Computed values

crystal	system	method	remark	result
C$_{6}$H$_{6}$/Mo(111)	1.55 nm² cell	r2SCAN+rVV10//rev-vdW-DF2	not checked against measurements; a forced packing, past saturation	mean adsorption energy per adsorbate (negative if bound) (3.2 per nm²) -1.33 eV
CO/Ru(10-11)	0.93 nm² cell	optB88-vdW//rev-vdW-DF2	-	mean adsorption energy per adsorbate (negative if bound) (1.1 per nm²) -2.07 eV; mean adsorption energy per adsorbate (negative if bound) (4.3 per nm²) -2.01 eV; mean adsorption energy per adsorbate (negative if bound) (7.6 per nm²) -1.99 eV; mean adsorption energy per adsorbate (negative if bound) (9.7 per nm²) -1.97 eV; mean adsorption energy per adsorbate (negative if bound) (11.9 per nm²) -1.83 eV; mean adsorption energy per adsorbate (negative if bound) (15.1 per nm²) -1.55 eV